DFT results

## La2Al3Ge4 [Cmce], r2SCAN structure, axes a < c < b
r²SCAN + spin-orbit coupling results
ρ₀λ product along a (constant mean free path approximation): 17.6 ×10⁻¹⁶ Ω m²
(ρ₀λ)_b, constant mean free path: 50.7 ×10⁻¹⁶ Ω m²
c-axis ρ₀λ figure of merit in the constant-mean-free-path approximation: 34.1 ×10⁻¹⁶ Ω m²
constant-mean-free-path ρλ (harmonic mean over the three principal axes): 28.4 ×10⁻¹⁶ Ω m²

## adsorbed AlF2 on Al-terminated RuAl(100)
r²SCAN+rVV10//rev-vdW-DF2 results
remark: the same calculation in rev-vdW-DF2 missed its lab check
energy of formation from Al(s), HF(g) and H2(g): -3.72 eV

## dissociation of adsorbed SiH2Cl2 into adsorbed SiHCl2 and H on Si/Ti-terminated C54 TiSi2(131) (a < b < c setting)
rev-vdW-DF2 results
remark: not checked against measurements
reaction energy for separately adsorbed reactants and products: -0.55 eV

## dissociative ionization of gas-phase CHFI by electron impact to give CHI⁺ + F + 2e⁻
CCSD(T)//ωB97X-D3(BJ) results
remark: not checked against measurements
thermochemical reaction threshold ΔE(0 K): 13.27 eV

## bare TiN(100) surface, Hf atom (bonded to 4 N, and to N of the surface) of intact adsorbed Hf(NMe2)4, θ = 0.86 nm⁻²
RPBE ΔSCF on r²SCAN+rVV10 geometries results
remark: not checked against measurements; less sure for a transition metal in a compound
core-level Hf 4f7/2 binding-energy shift (relative to Hf bonded to 4 N in gaseous Hf(NMe2)4, after adding the adsorbate-free surface's work function): -1.59 eV

## Cl/NH-terminated β-Si3N4(0001) (6.0 Cl/nm², 6.0 NH/nm²), etch step (*N)2(*NH)SiCl + HF(g) → (*N)2(*NH)SiF + HCl(g) (HF replacing Cl), 1.50 nm² supercell
transition-state theory on HSE06-D3(BJ)//r²SCAN+rVV10 with a CCSD(T) cluster correction results
remark: r2SCAN+rVV10 missed its lab check on barriers
log₁₀[r(1 Torr, 25 °C)/s⁻¹] for reaction from the gas phase (r per free site): -28.3
log₁₀[r(1 Torr, 250 °C)/s⁻¹] for reaction from the gas phase (r per free site): -15.1
log₁₀[r(1 Torr, 600 °C)/s⁻¹] for reaction from the gas phase (r per free site): -7.9
log10 of the rate constant in s⁻¹ for reaction from the adsorbed state at 25 °C: -21.4

## corundum (Al2O3), O_{i} defect, lowest-energy configuration for each charge state
HSE06 results
remark: not checked against measurements
ΔE_form at ε_vol = -1.5% (hydrostatic), q = -2, EF at VBM: 278 meV
ΔE_form at ε_vol = +1.5% (hydrostatic), q = -2, EF at VBM: -280 meV
formation enthalpy change of the defect in charge state -2 with -2% equibiaxial strain in the (001) plane, Fermi energy at the valence-band edge: 612 meV
formation enthalpy change of the defect in charge state -2 with +2% equibiaxial strain in the (001) plane, Fermi energy at the valence-band edge: -1046 meV
ΔE_form (-1% strain, uniaxial stress ∥ [100], q = -2, EF at VBM, most stable orientation): 87 meV
ΔE_form (+1% strain, uniaxial stress ∥ [100], q = -2, EF at VBM, most stable orientation): -196 meV

## solid Rh(C6H10)(C5H5) (C6H10 has SMILES C=C(C)C(=C)C), molecular crystal, space group P21/c, 4 formula units per primitive cell, hypothetical packing copied from the Co analogue
r²SCAN-D4//rev-vdW-DF2 results
remark: the same calculation in rev-vdW-DF2 missed its lab check on differences between like compounds
sublimation energy at 0 K without ZPE: 85.1 kJ mol⁻¹
sublimation enthalpy at 298 K from the static energy with a −2RT correction: 80.2 kJ mol⁻¹
D4 contribution to ΔE_sub (static): 54.1 kJ mol⁻¹

## LaAlO3 perovskite, (110) epilayer with +2% biaxial strain, sp. gr. C2/c
r²SCAN+rVV10 results
remark: not checked against measurements
energy cost of straining the stress-free cell: 55.4 meV per formula unit
½(σ11 + σ22) in the film plane (positive when tensile): 8.1 GPa

## NiAl [Pm-3m], Pt on Ni's site
r2SCAN results
point-defect relaxation volume from a 216-site supercell calculation: 6.2 Å³
shortest defect–Al distance: 2.55 Å
Bader charge on the Pt point-defect atom: -3.08 e

## a-InGaZnO (In:Ga:Zn = 1:2:1), O atom (bonded to 1 In and 2 Ga; 3.28 Å from the defect) at interstitial H (charge +1; as a hydroxyl; nearest metals Ga at 2.4 Å, Ga at 2.4 Å, Zn at 2.4 Å, Ga at 2.7 Å and Zn at 2.9 Å)
HSE06 on r²SCAN geometries results
remark: such values missed their lab check; a learned potential made the glass
¹⁷O quadrupolar coupling constant C_Q: 5.84 MHz

## sandwich of non-crystalline HfO2 between TaN(001) slabs (oxygen content raised by 4.8 atoms per nm²), Ta atom (bonded to 5 N at 1.98 to 2.40 Å and 1 O at 2.23 Å; 2.0 Å from the defect's centre; in the electrode's outer plane) at an O vacancy (2.0 Å into the amorphous HfO2 from the electrode's outer plane) in a stack
LAK ΔSCF on r²SCAN geometries results
remark: atoms' shifts narrowly missed their lab check; one small model of the interface; the stack has a lower, rebuilt form; includes a wider rearrangement of the stack; atoms move off their sites; a lower structure may be missing
Ta 4f BE shift vs. TaF5(g) (solid from EF, gas from E_vac): -11.56 eV
Ta 4f core-level shift (CLS) referenced to the mean binding energy within the electrode in the absence of the defect: 0.22 eV

## otherwise H-covered Ge(001)-2×1, reaction Ge2H6(g) → Ge2H5* + H* (dissociative adsorption) at the two atoms of one dimer (bare Ge and bare Ge), 2.56 nm² cell
rev-vdW-DF2//r²SCAN+rVV10 results
remark: r2SCAN+rVV10 missed its lab check on barriers
activation energy with respect to the adsorbed reactant: 0.60 eV
saddle-point energy relative to the separated reactants: 0.12 eV
Ea,rev: 1.74 eV
overall barrier height, largest energy difference between any state and a later, higher one: 0.60 eV

## the reaction Zn(C2H5)2F* + MoF4* → Mo(C2H5)F4* + Zn(C2H5)F* on Mo(110)
RPBE//rev-vdW-DF2 results
remark: this method puts whole depositions too far uphill; a bond is so stretched that an adsorbate may be little more than its pieces
reaction energy for separately adsorbed reactants and products: 0.37 eV

## rhombohedral YOF [R-3m, rhombohedral], Sb_{Y} defect
HSE06 results
remark: the host's gap may be too narrow
ε(2+/0) − Ev: 2.47 eV
Ec − ε(2+/0): 4.16 eV

## pristine Ru(0001), C atom (in C8H20N2Si; bonded to 3 H and C; one of 4 alike) of reacted SiH2(NEt2)2 (split into C8H20N2Si (on Ru) and 2 × H (on Ru)), θ = 0.63 nm⁻²
r²SCAN+rVV10 results
remark: other products may be lower
C–H bond length: 1.09 Å
bond distance R(C–C): 1.52 Å
Δz above the uppermost heavy atom of the adsorbate-free surface: 4.4 Å